First-principles data

With r²SCAN+U, we obtain for Mn<sub>2</sub>VO<sub>5</sub> (Pnma) a volume per atom of 12 Å3/atom. Calculations on the orthorhombic NdCrO<sub>3</sub>(121) surface with r²SCAN+U (remark: 4f levels left out) yield an ionization potential (IP) of 5.4 eV. With r²SCAN+rVV10, we obtain for Zn5TeSe4 (R3m) a mass density of 5.44 g/cm3, a formation energy with respect to competing phases of 20 meV atom⁻¹ and a cohesive energy of 2.92 eV/atom. With r²SCAN+rVV10, we obtain for the (102) surface of Ga2SiTe (I-42d) a surface energy per unit area of 0.8 J/m². With r2SCAN, we obtain for VMoO3 (R3c) a formation enthalpy of -2.2 eV/atom. With a constant relaxation time in r²SCAN with spin-orbit coupling, we obtain for RuGa3 (P42/mnm) (temperature: 300, doping: 20) an n-type Seebeck coefficient S (CRTA, n = 10²⁰ cm⁻³, T = 300 K) of -163 uV/K and a p-type Seebeck coefficient S (CRTA, p = 10²⁰ cm⁻³, T = 300 K) of 118 uV/K. With RPBE, we obtain for the (100) surface of Pd4S (P-421c) a WF of 5.0 eV. With the study of a defect (r²SCAN+rVV10, against HSE06's band edges), we obtain for interstitial H in Sr3PdAs2 (Pnma) a defect formation enthalpy at mid-gap E<sub>F</sub> under the growth conditions most favourable to the defect of 0.16 eV.